orthorhombic Ir₂NiCu₂Al₅(010) surface in Amm2, 8.3 Å thick film
functional: r2SCAN
workfunction: 4.80 eV

hexagonal Ta₂RuFe₃(101̄0) surface in P6₃/mmc, 12.4 Å thick film
functional: HSE06
workfunction: 4.28 eV

Ca3RhCu in Pmmn, (001) surface, 12.9 Å film
functional: rev-vdW-DF2
workfunction: 3.39 eV

Rh₂InSn, (100)-oriented film, slab thickness ca. 9 Å, Miller indices {110} referred to the underlying cubic lattice
functional: vdW-DF3-opt1
workfunction: 4.78 eV